First-principles data

At the PET-OMAD-S (machine-learned potential) level, Hf<sub>3</sub>ZrGe<sub>4</sub>Sb<sub>4</sub> (I4mm, no. 107) shows a ΔE<sub>f</sub> of -0.59 eV atom⁻¹.
At the r2SCAN meta-GGA level, Ca2AuMg (P4/mmm) shows a density of 4.767 g/cm3, an average distance from each atom to its closest neighbor of 3.244 angstrom, a lattice parameter a of 5.213 angstrom, a lattice parameter c of 3.863 angstrom and a Mg-site bond length averaged over the 8 nearest neighbours of 3.244 angstrom.
According to HSEsol, titanium(II) sulfide (P6<sub>3</sub>/mmc, no. 194) has a computed energy band gap of 0.00 eV.
According to r2SCAN meta-GGA, Y4Te3S4 (C2/m) (+3.6% shear strain between [100] and [010]) has a lowest zone-centre optic mode frequency (negative when imaginary) of 14.27 cm⁻¹, a mean electronic dielectric constant ε<sub>∞</sub> of 7.442 and a static refractive index n(0) averaged over directions of 2.728.